First-principles data

Q: What does r²SCAN give for chalcopyrite CdSiAs2 [I-42d]?
A: The density is 5.033 g/cm³, the mean distance to the nearest neighbour is 2.436 Å, the lattice constant a is 5.918 Å, the lattice constant c is 10.94 Å and the mean distance from the Si site to its 4 nearest neighbours is 2.366 Å.
In the lab, it shows a density of 5.117 g/cm³ (chalcopyrite, X-ray) and a = 5.884, c = 10.882 Å (chalcopyrite, 298 K).